We ran transition-state theory on rev-vdW-DF2//r2SCAN+rVV10 (no better than guessing on published processes) on the initial uptake of (tert-butyl)phosphine with no inhibitor on bare Si0.5Ge0.5(100), with buckled dimers (p(2×2)) versus amorphous SiO2 with 4.1 OH per nm² (partial pressure of the precursor: 10 Pa) (remark: this method missed its lab check on sticking probabilities; first steps on ideal surfaces, not a film's selectivity; one patch of a glass that a learned potential made; the limits are for a further step that takes 1 s or no time; the slab has a lower form; this approach missed its lab check on selectivity; uptake on SiO2 may be too low; uptake on bare SiGe may be too low) and found that its lower-bound Δlog₁₀(uptake rate) at 400 °C (bare SiGe minus SiO2) is 12.1, its lower-bound Δlog₁₀(uptake rate) at 500 °C (bare SiGe minus SiO2) is 8.9, its lower-bound Δlog₁₀(uptake rate) at 600 °C (bare SiGe minus SiO2) is 6.5, its upper bound on log10 of the uptake rate ratio of bare SiGe to SiO2 at 400 °C is 19.4, its upper bound on log10 of the uptake rate ratio of bare SiGe to SiO2 at 500 °C is 17.2 and its upper bound on log10 of the uptake rate ratio of bare SiGe to SiO2 at 600 °C is 15.4.
We ran optB86b-vdW on r2SCAN geometries on silicon diffusion by exchange with a vacancy in nickel monoaluminide (NiAl) (space group Pm-3m) (replacing aluminum, with an aluminum-site vacancy as its partner) (remark: not checked against measurements) and found that its Eb(solute–vacancy), with Eb > 0 for attraction is 0.10 eV.
When an O atom (bonded to 3 Ga at 1.81 to 2.04 Å) in amorphous indium gallium oxide with an atomic In:Ga ratio of 1:1 (defect-free quenched configuration #3) is calculated with r2SCAN with semicore states (remark: such values missed their lab check; a learned potential made the glass), the ¹⁷O QCC (C_Q) is 5.71 MHz.
We ran optB86b-vdW on 7-layer WSe2 with AbA BcB CaC AbA BcB CaC AbA stacking (stacking sequence read from the bottom up, capital letters denote anions) (remark: not checked against measurements) and found that its out-of-plane distance between the interfacial atomic planes of layers 1 and 2 from the bottom is 3.196 Å, its out-of-plane distance between the interfacial atomic planes of layers 2 and 3 from the bottom is 3.196 Å, its out-of-plane distance between the interfacial atomic planes of layers 3 and 4 from the bottom is 3.197 Å, its out-of-plane distance between the interfacial atomic planes of layers 4 and 5 from the bottom is 3.197 Å, its out-of-plane distance between the interfacial atomic planes of layers 5 and 6 from the bottom is 3.196 Å and its out-of-plane distance between the interfacial atomic planes of layers 6 and 7 from the bottom is 3.197 Å.
We ran DLPNO-CCSD(T)/CBS//B3LYP-D4 plus ωB97M-V/SMD solvation with no outer waters and a literature proton hydration energy on the aqueous equilibrium [Ti(OH)4(H2O)2] + H2NSO3⁻ + H⁺ ⇌ [Ti(H2NSO3)(OH)3(H2O)2] + H2O (ligand, in any protonation state: sulfamate) (remark: not checked against measurements, and ωB97M-V/SMD's mean absolute error on binding constants is 8.1 log units) and found that its log K value for the reaction at 25 °C is 4.3.
When the production of OH⁻ plus CuF by dissociative attachment of a free electron to vapor-phase CuF(OH) is calculated with ωB97M-V//ωB97X-D3(BJ) (remark: not checked against measurements; the double hybrid and the other functionals disagree), the 0 K thermochemical limit for the reaction is 1.09 eV.
When phi-AgIn2 (space group I4/mcm) is calculated with r2SCAN (remark: not checked against measurements), the electron-phonon coupling parameter is 0.802, the transport electron-phonon coupling constant λtr along a is 0.734, the transport electron-phonon coupling constant λtr along c is 0.771 and the Allen-Dynes logarithmic average phonon frequency is 6.91 meV.
We ran r2SCAN on interstitial H at the coincidence interface of tetragonal MoSi2(110) with Ru(0001) (A = 1.24 nm² per solute, coincidence lattice of 7:19 surface meshes, azimuthal rotation 4.2°, Ru strained by 1.6% and 1.3%) (remark: this method missed its lab check; an idealized interface, with no sites tried inside the Ru; the conductor would break within itself first) and found that its Δ(2γ_int) per solute atom in the Rice-Wang model, solute on the Ru fracture surface (negative = embrittling) is -0.85 eV and its Δ(2γ_int), solute on the Ru fracture surface is -0.11 J/m².
We ran TASK on CaNi2P2 (space group I4/mmm) (remark: not checked against measurements) and found that its ballistic-limit conductance per cross-sectional area, current crossing the (001) plane is 0.664 ×10¹⁵ S/m², its ballistic-limit conductance per cross-sectional area, current crossing the (100) plane is 0.573 ×10¹⁵ S/m², its ballistic-limit conductance per cross-sectional area, current crossing the (110) plane is 0.567 ×10¹⁵ S/m², its ballistic-limit conductance per cross-sectional area, current crossing the (101) plane is 0.593 ×10¹⁵ S/m², its ballistic-limit conductance per cross-sectional area, current crossing the (111) plane is 0.572 ×10¹⁵ S/m² and its ballistic conductance per area, mean over all planes is 0.611 ×10¹⁵ S/m².
When the reaction Ru(cyclo[C(CHCH3)CHCHCHCHCH])* → Ru* + cyclo[C(CHCH3)CHCHCHCHCH]* on Ru(10-11) is calculated with harmonic transition-state theory on RPBE//rev-vdW-DF2 (remark: close to its periodic image, so may depend on the cell's size), the 200 °C forward rate constant, log10(k/s⁻¹) is -0.6, the 300 °C forward rate constant, log10(k/s⁻¹) is 1.7, the 400 °C forward rate constant, log10(k/s⁻¹) is 3.3 and the log10 of the reverse rate coefficient in s⁻¹ per surface site at 300 °C, for unit coverages of the reacting species is 0.3.
When antipolar orthorhombic (Pbca) ZrO2 with Ce on 3.12% of the cation sites (stress-free, one quasi-random Zr31CeO64 cell) is calculated with r2SCAN (remark: not checked against measurements), the energy referenced to the polar Pca21 structure is -8.5 meV per formula unit.
When aqueous Ga-N scission with OH⁻ as the etching species (Ga(OH)2(H2O)-NH2 cluster for GaN) (3 more waters included explicitly, 1 mol dm⁻³ etchant, proceeds by hydrolysis) is calculated with ωB97M-V/SMD//B3LYP-D4 (remark: this method missed its lab check; includes the metal's uptake of water; the metal may hold too few waters), the reactant complex (RC) electronic energy relative to infinitely separated reactants is -87.1 kJ mol⁻¹, the ZPE-uncorrected electronic energy of the Ga–N scission saddle point relative to the separated-reactant limit is -70.8 kJ mol⁻¹ and the electronic energy of the exit-channel complex relative to the separated-reactant asymptote is -83.1 kJ mol⁻¹.
We ran HSE06 ΔSCF on r2SCAN+rVV10 geometries on a surface Al atom (bonded to 4 O, and to C of the adsorbate; 1.5 Å below the adsorbate-free surface's top heavy atom) beside intact adsorbed CH2 on amorphous Al2O3 bearing 7.2 OH groups per square nanometer (surface coverage 0.90 nm⁻²) (remark: one small patch, and a learned potential made the glass; the surface is metastable, as it has a lower form; at best metastable, as a reacted form is lower; a bond of the surface opens) and found that its Al 2p3/2 core-level shift with respect to the substrate line is 0.21 eV.
When the reaction NbBr5* + H* → NbBr4* + HBr* on Si-terminated NbSi2(10-12) is calculated with rev-vdW-DF2 (remark: this method missed its lab check; a lower path, on which other bonds change too, may exist; probably too high; only an estimate, as no saddle converged; further bonds break past the saddle), the transition-state energy relative to the separately adsorbed reactants is 1.53 eV.
We ran r2SCAN+rVV10 on the reaction Si-Si + HF → Si-F + H-Si of one molecule with one Si-Si bond in hydrogenated amorphous silicon-carbon alloy (a-SiC:H) with 42 at.% H (model composition Si40C44H60) (at one 2.21 Å bond picked as typical, with the attacked Si bonded to 1 H, 2 C and 1 Si, and the leaving Si to 3 C and 1 Si at angles of 88°, 100° and 115° to the bond, in the product) (remark: the glass is a bond-switching model; other bonds change too; the attacked bond doesn't fully break) and found that its distance between the attacked and leaving Si atoms is 2.69 Å, its interatomic distance from the attacked Si center to the F of the reacting molecule is 1.63 Å, its F(molecule)–H(transferred) distance is 5.26 Å and its d(Si_leaving–H_transferred) is 1.46 Å.
We ran RPBE//rev-vdW-DF2 on PH2 adsorbed on the Co/Si-terminated CoSi(100) surface (remark: the same calculation in rev-vdW-DF2 missed its lab check) and found that its formation energy with PH3(g) and H2(g) as reference states is -0.76 eV.
When HF-exposed a-HfO2 (initially 6.7 OH/nm²), HF uptake 0.8 nm⁻² (lateral cell area of 1.20 nm²) is calculated with r2SCAN+rVV10 (remark: a rebuilt layer, which a real surface needn't reach; one patch of a glass that a learned potential made), the vacuum-referenced valence-band maximum (VBM) of the slab is -5.66 eV and the lowest empty electronic level of the slab, measured from vacuum is -1.31 eV.
When the B step (close-packed, with a triangular microfacet) on the (111) surface of CoSi2 (fluorite structure, unreconstructed, terrace ending in a whole Si-Co-Si layer, one layer high, from the vicinal (221) surface with terraces 10.8 Å wide, lowest-energy edge termination in PBEsol at midway chemical potentials, whose least coordinated atom is Co with 6 neighbours, stoichiometric) is calculated with RPBE on rescaled PBEsol geometries (remark: rough, as it depends on the slab's thickness; such dipoles came out smaller than the few measured ones), the electric dipole moment of one repeat length of step (positive for work function change ΔΦ < 0) is 0.154 D.
We ran PBEsol on wurtzite AlN with Mg on 25% of the cation sites and Zr on 25% of the cation sites (stress-free, one quasi-random Al24Mg12Zr12N48 cell) (remark: not checked against measurements) and found that its a lattice parameter is 3.342 Å and its lattice constant c is 4.968 Å.
When InGaZnO4 in the R3m structure with 25% Nb occupancy of the Ga positions (dopant density 3.1×10²¹ cm⁻³) (Ga/Zn layer-ordered crystal, periodic neutral dopants on Cs sites, pristine r2SCAN cell, no SOC) is calculated with r2SCAN (remark: the same calculation in HSE06 missed its lab check; another form is close in energy, and other methods may prefer it; dopant states pin the Fermi level, so the carrier count is an estimate), the rigid-band optical mass m*_opt along c of the undoped crystal at matched electron density is 0.990 m_e and the m*_opt ⊥ c (undoped host, rigid bands, same n) is 0.523 m_e.
When the asymmetric 28° (-5 5 -6)/(-1 1 -4) GB in θ-phase CuAl2 is calculated with r2SCAN, the V_exc per unit area is 0.06 Å, the min. Al-Al interatomic distance, d_min is 2.60 Å, the minimum Al-Cu internuclear distance is 2.36 Å and the min. Cu-Cu interatomic distance, d_min is 2.37 Å.
We ran HSE06 on r2SCAN+rVV10 geometries on gallium-doped wurtzite Al0.67Sc0.33N (8.33% of cation sites) ((0001) film, biaxial strain ε = 0%, one Al28Sc16Ga4N48 quasirandom cell, lowest-lying unconstrained +P to −P path found, 48 f.u.) and found that its calculated bandgap energy (at the transition state) is 4.23 eV.
When one CO2 molecule in amorphous organosilicate dielectric (SiCOH) with a CH2 bridge fraction of 0.25 (model composition Si32C16O48H32) is calculated with r2SCAN on r2SCAN+rVV10 geometries (remark: not checked against measurements; the glass is a bond-switching model), the E_sol (most stable site, vs. free gas, < 0 if bound, median of 5 cells) is -0.17 eV.
We ran HSE06 ΔSCF on r2SCAN geometries on the phosphorus–phosphorus complex (P_{Si}–P_{Si}) in β-trisilicon tetranitride (space group P6_3/m) (charge -2, atom: P with 4 N at 1.53 to 1.71 Å, part of the defect) (remark: such values missed their lab check, which had only other elements) and found that its P 2p core-level shift with respect to P_Si in the +1 charge state is -2.31 eV.
We ran RPBE + Boltzmann transport on NiCuSb2 (space group P-3m1) (remark: the same calculation in r2SCAN missed its lab check) and found that its electrical resistivity due to phonon scattering at 373 K, current along a is 11.8 μΩ·cm, its electron-phonon resistivity at 373 K along [001] is 21.5 μΩ·cm and its average electrical resistivity over crystal directions at 373 K, phonon scattering only is 13.9 μΩ·cm.
We ran B3LYP-D4/C-PCM on the aqueous cleavage of the Si-O bond of Si(OH)F2-OSi(OH)3 (a cluster model of SiO2) by water (3 further explicit waters, in pure water, associative path) (remark: this method missed its lab check) and found that its Gibbs free energy increase at 25 °C between the two points that define the ωB97M-V barrier is 51.6 kJ mol⁻¹.
When one Sn atom filling a monovacancy 1.5 Å beneath the W(100) surface is calculated with r2SCAN+rVV10 on rescaled rev-vdW-DF2 geometries (remark: the same calculation in rev-vdW-DF2 missed its lab check on pure metals), the substitutional defect formation energy with chemical potentials from solid α-Sn and solid W is 1.42 eV and the segregation energy E_seg with respect to the same type of site at a depth of 4.6 Å (negative if this site is favoured) is -0.70 eV.
We ran PBE0-D3(BJ)//ωB97X-D3(BJ) on the reactant complex of the gas-phase reaction Ru(EtCp)(dmpd) + Si(OH)4 → Ru(OSi(OH)3)(dmpd) + EtCpH (singlet; second reactant: a molecular model of a silanol, in a model with no Si-H; surface modeled: silica; EtCpH: 1-ethylcyclopentadiene, dmpd: 2,4-dimethylpentadienyl) (remark: not checked against measurements) and found that its H − H(separated reactants) at 298 K is -37.8 kJ mol⁻¹.
When a Zn atom (with a share of the trapped electrons; neighbours O at 1.96, 1.98 and 2.03 Å; nearest metal Ga at 2.52 Å; 1.53 Å from the defect) at an O vacancy (charge 0; the missing O was bonded to 1 Ga and 3 Zn; nearest metals Zn at 1.5 Å, Ga at 1.5 Å, Zn at 2.0 Å, Zn at 2.3 Å and Zn at 3.4 Å) in amorphous In-Ga-Zn oxide (In:Ga:Zn = 1:3:6) is calculated with LAK on r2SCAN geometries (remark: such values missed their lab check; a learned potential made the glass), the QCC C_Q for Zn-67 is 14.6 MHz and the EFG asymmetry parameter η is 0.31.
We ran r2SCAN+rVV10 on polar orthorhombic (Pca21) ZrO2 with La on 12.5% of the cation sites and F on 6.25% of the anion sites (fully relaxed, one Zr28La4O60F4 SQS, uniform shift-across (SA) switching path through Pbcm, O passing through the cation planes) (remark: not checked against measurements) and found that its polarisation switching barrier is 130.6 meV per formula unit, its ΔE between final and initial polarization states, E_final − E_initial, with dopants kept on their original sites is 15.0 meV per formula unit and its Ps = ΔP/2 along the c axis is 66.1 μC/cm².
We ran harmonic transition-state theory on r2SCAN+rVV10//rev-vdW-DF2 on the elementary step CH3C(CH2)CH3* + * → CH3C(CH2)CH2* + H* on Mo(110) (remark: the same calculation in rev-vdW-DF2 missed its lab check on barriers) and found that its 200 °C forward rate constant, log10(k/s⁻¹) is 9.8, its 300 °C forward rate constant, log10(k/s⁻¹) is 10.3, its 400 °C forward rate constant, log10(k/s⁻¹) is 10.7, its log10 of the reverse rate coefficient in s⁻¹ per surface site at 300 °C, for unit coverages of the reacting species is 0.8 and its log10 of the probability of reaction per surface impingement from the gas at 300 °C is 0.0.
When the RhAl film grown by thermal ALD from sequential RhCl3 and Al(CH3)3 exposures, in that order, on Al/Rh-terminated RhAl(110) (doses: 10 Pa for 2 s then 100 Pa for 10 s, with 5 s purges) is calculated with a mean-field microkinetic model on r2SCAN+rVV10//rev-vdW-DF2 (worse than guessing on published processes) (remark: this model missed its lab check; growth from the precursor alone may be false; saturation is unsure, as dense layers rebuild the surface; unlimited, CVD-like growth from an endless supply of gas, off the film's composition, with solid C favoured; not yet steady), the net GPC (Al, 300 °C) is 0.47 atoms/nm² and the net GPC (Rh, 300 °C) is 4.9 atoms/nm².